Computed values

1. Fe$_{2}$NaO$_{4}$ [P$\bar{1}$]: r²SCAN+U+rVV10 mean atomic volume 12 A^3/atom
2. Co$_{2}$NaS$_{2}$ [I4/mmm]: r²SCAN largest local moment 2.18 Bohr magnetons, saturation magnetization 0.00 T, absolute spin polarisation at the Fermi level 0.0 %, lowest energy among non-FM spin configurations, referenced to FM -6 meV per magnetic atom